{"compound": "Bi2FeZr3Hf3", "space_group": "P31m, No. 157", "system": "Ti_Zr, 1 out of 9", "method": "r2SCAN-L", "density of states within about 0.4 eV of the Fermi level [states/eV per atom]": 0.825}
{"compound": "TiPt7", "space_group": "C2/m", "system": "Sc substituting for Ti, 1 in 4", "method": "HSE06", "density of states within about 0.4 eV of the Fermi level [states/eV per atom]": 0.604}
{"compound": "MgCa3Sr", "space_group": "Pm-3m, No. 221", "method": "r2SCAN", "density of states within about 0.4 eV of the Fermi level [states/eV per atom]": 0.996}
{"compound": "In2Pt", "space_group": "Fm-3m, No. 225", "system": "Hf_Pt, 1 out of 8", "method": "PBEsol", "density of states within about 0.4 eV of the Fermi level [states/eV per atom]": 0.434}
{"compound": "2H-niobium diselenide", "system": "Mg_Nb, 1 out of 8", "method": "rev-vdW-DF2", "density of states within about 0.4 eV of the Fermi level [states/eV per atom]": 0.640}
{"compound": "ScTe", "space_group": "P63/mmc", "system": "Cl substituting for Te (site 2 of 2), 1 in 16", "method": "HSE06", "density of states within about 0.4 eV of the Fermi level [states/eV per atom]": 0.490}
{"compound": "InTi2S", "space_group": "R3m, No. 160", "system": "neutral Vac_In, periodic cell with 28 atoms", "method": "HISS", "density of states within about 0.4 eV of the Fermi level [states/eV per atom]": 0.572}
{"compound": "RuCrMo2N4", "space_group": "P-3m1, No. 164", "system": "Cl_N (next to 3 Mo and 3 Ru), 1 out of 16", "method": "HSE06", "density of states within about 0.4 eV of the Fermi level [states/eV per atom]": 0.266, "spin polarisation near the Fermi level [%]": -12.90, "net spin moment of the cell [μB]": 5.604, "largest spin moment on one atom [μB]": 2.716}
{"compound": "Ni7W", "space_group": "P-6m2, No. 187", "system": "Mn_Ni (site 3 of 3), 1 out of 21", "method": "PBEsol", "density of states within about 0.4 eV of the Fermi level [states/eV per atom]": 1.268, "spin polarisation near the Fermi level [%]": -7.19, "net spin moment of the cell [μB]": 2.78, "largest spin moment on one atom [μB]": 1.753}
{"compound": "CrMo3Ta2C6", "space_group": "P3m1, No. 156", "method": "r2SCAN", "density of states within about 0.4 eV of the Fermi level [states/eV per atom]": 0.426}
{"compound": "AuZr4N3", "space_group": "P6_3/mmc, No. 194", "system": "C_N (site 2 of 2), 1 out of 18", "method": "PBEsol", "density of states within about 0.4 eV of the Fermi level [states/eV per atom]": 0.420}
{"compound": "Ti3HfAs2P2", "space_group": "P3m1, No. 156", "system": "Se_P (next to 6 Ti), 1 out of 8", "method": "HSE06", "density of states within about 0.4 eV of the Fermi level [states/eV per atom]": 0.271}
{"compound": "Ba2S", "space_group": "P4/nmm", "method": "HLE17", "density of states within about 0.4 eV of the Fermi level [states/eV per atom]": 0.855}
{"compound": "Ti2Cu3Al", "space_group": "P63/mmc", "method": "WC", "density of states within about 0.4 eV of the Fermi level [states/eV per atom]": 0.864, "spin polarisation near the Fermi level [%]": 22.18, "largest spin moment on one atom [μB]": 1.145}
{"compound": "Cr3Mo4", "space_group": "P6/mmm, No. 191", "system": "neutral Vac_Mo (15-fold site), periodic cell with 28 atoms", "method": "HISS", "density of states within about 0.4 eV of the Fermi level [states/eV per atom]": 0.521}
{"compound": "In3WTi4", "space_group": "P4/mmm, No. 123", "system": "neutral In_W, periodic cell with 32 atoms", "method": "LDA", "density of states within about 0.4 eV of the Fermi level [states/eV per atom]": 0.827}